{"compound": "tetragonal Pt6RhFe", "space_group": "P4/mmm, No. 123", "method": "DFT-r2SCAN", "ε_2^inter(3 eV)": 14, "ε_2^inter(5 eV)": 5.1}
{"compound": "K3Cu8Se6", "space_group": "C2/m", "method": "DFT-r2SCAN", "ε_2^inter(3 eV)": 3.4, "ε_2^inter(5 eV)": 5.9}